Computed values

PBEsol gives B2 AlRu (No. 221) (-3% uniaxial strain along [111], other dimensions held) a minimum optical phonon frequency ω_min at the Γ point (imaginary modes negative) of 326.7 cm-1.
PET-MAD-S 1.6+D3(BJ) (machine-learned potential) predicts that Al8SSe7 (No. 156) has a minimum optical phonon frequency ω_min at the Γ point (imaginary modes negative) of 17.28 cm-1.
PBE+D4 predicts that CaS2 (calcium disulphide) (No. 139) has a minimum optical phonon frequency ω_min at the Γ point (imaginary modes negative) of -26.00 cm-1.
MACE-MPA-0 (machine-learned potential) gives Be2Ge (No. 225) (+2.25% biaxial strain in the (110) plane, other dimensions held) a minimum optical phonon frequency ω_min at the Γ point (imaginary modes negative) of 249.1 cm-1.
PBE+D3(BJ) predicts that wurtzite indium monophosphide (-2% biaxial strain in the (0001) plane) has a minimum optical phonon frequency ω_min at the Γ point (imaginary modes negative) of 46.21 cm-1.
PBEsol gives GeO8Zr3 (No. 215) a minimum optical phonon frequency ω_min at the Γ point (imaginary modes negative) of 150.7 cm-1.
MACE-MPA-0 (machine-learned potential) predicts that LaSiTi (No. 109) has a minimum optical phonon frequency ω_min at the Γ point (imaginary modes negative) of 70.30 cm-1.
MACE-MPA-0 (machine-learned potential) gives NbCoNi2Al2 (Amm2) (remark: doubtful: it relaxed to a cell whose proportions differ from the given one's by over 8%) a minimum optical phonon frequency ω_min at the Γ point (imaginary modes negative) of 20.97 cm-1.
PBEsol predicts that Ba8H2OP4 (No. 139) has a minimum optical phonon frequency ω_min at the Γ point (imaginary modes negative) of -169.0 cm-1.
EAM (force field) predicts that MoSi2-type AlAu2 (at 8 GPa) has a minimum optical phonon frequency ω_min at the Γ point (imaginary modes negative) of 105.9 cm-1.
PET-MAD-S 1.6 (machine-learned potential) predicts that GaInSb2 (No. 166) has a minimum optical phonon frequency ω_min at the Γ point (imaginary modes negative) of 60.47 cm-1.
PBE+D3(BJ) gives H4MgO4Zn (No. 10) (-2.4% biaxial strain in the (100) plane) a minimum optical phonon frequency ω_min at the Γ point (imaginary modes negative) of 114.7 cm-1, a mean electronic dielectric constant ε∞ of 2.992 and a directionally averaged long-wavelength refractive index of 1.730.
PBE predicts that w-aluminium nitride (+2% uniaxial strain along [11-20], other dimensions held) has a minimum optical phonon frequency ω_min at the Γ point (imaginary modes negative) of 237.3 cm-1.
MACE-MPA-0 (machine-learned potential) gives Mg2O5Zn3 (No. 160) a minimum optical phonon frequency ω_min at the Γ point (imaginary modes negative) of 62.49 cm-1.
GFN1-xTB (tight binding) gives Ga3PAs2 (P3m1) a minimum optical phonon frequency ω_min at the Γ point (imaginary modes negative) of 46.77 cm-1.
SevenNet-l3i5 (machine-learned potential) gives CaO9Ru3Sr2 (No. 123) a minimum optical phonon frequency ω_min at the Γ point (imaginary modes negative) of -82.20 cm-1.
PET-MAD-S 1.6 (machine-learned potential) gives ZrSi2 (zirconium disilicide) (No. 70) a minimum optical phonon frequency ω_min at the Γ point (imaginary modes negative) of 156.4 cm-1.
PET-OMat-S (machine-learned potential) predicts that AlGaSb2 (No. 156) has a minimum optical phonon frequency ω_min at the Γ point (imaginary modes negative) of 45.82 cm-1.
Buckingham (force field) gives columbite titanium(IV) oxide (-0.8% uniaxial strain along [001]) a minimum optical phonon frequency ω_min at the Γ point (imaginary modes negative) of 219.2 cm-1.
PET-OMat-S (machine-learned potential) predicts that sobolevskite (PdBi) (P63/mmc) (on the lattice of PdTe) has a minimum optical phonon frequency ω_min at the Γ point (imaginary modes negative) of 91.33 cm-1.
PET-MAD-S 1.6 (machine-learned potential) predicts that Pb2CuWSe6 (I4/m) has a minimum optical phonon frequency ω_min at the Γ point (imaginary modes negative) of -77.56 cm-1.
MACE-MPA-0 (machine-learned potential) gives CoCrRuSi (No. 216) a minimum optical phonon frequency ω_min at the Γ point (imaginary modes negative) of 192.7 cm-1.
PBE gives half-Heusler yttrium platinum bismuth a minimum optical phonon frequency ω_min at the Γ point (imaginary modes negative) of 108.0 cm-1.
PET-OMat-S (machine-learned potential) gives zinc-blende indium monoarsenide (+1% biaxial strain in the (001) plane) a minimum optical phonon frequency ω_min at the Γ point (imaginary modes negative) of 195.6 cm-1.
PBEsol+D3(BJ)+U gives CdTe2Zn (No. 115) (+3.6% biaxial strain in the (001) plane, other dimensions held) a minimum optical phonon frequency ω_min at the Γ point (imaginary modes negative) of 44.84 cm-1.
CHGNet 0.3.0 (machine-learned potential) predicts that calcite-type gallium orthoborate (No. 167) has a minimum optical phonon frequency ω_min at the Γ point (imaginary modes negative) of 172.2 cm-1.
PET-OMAD-S (machine-learned potential) gives PdGa2Si2 (P-3m1) a minimum optical phonon frequency ω_min at the Γ point (imaginary modes negative) of 75.19 cm-1.
MACE-MPA-0 (machine-learned potential) gives Ge3N8Sn3 (No. 6) a minimum optical phonon frequency ω_min at the Γ point (imaginary modes negative) of 58.92 cm-1.
rigid-ion Morse (force field) gives Mg4O8SiSn (No. 12) a minimum optical phonon frequency ω_min at the Γ point (imaginary modes negative) of 55.18 cm-1.
PET-OMat-S (machine-learned potential) gives Bi2GeS2Te2 (No. 44) a minimum optical phonon frequency ω_min at the Γ point (imaginary modes negative) of -100.7 cm-1.
PET-OMAD-S (machine-learned potential) gives Al3C3Sc (No. 194) (+2.25% biaxial strain in the (0001) plane) a minimum optical phonon frequency ω_min at the Γ point (imaginary modes negative) of 36.81 cm-1.
EAM (force field) gives Co2Ni2PdPt3 (No. 99) a minimum optical phonon frequency ω_min at the Γ point (imaginary modes negative) of 51.10 cm-1.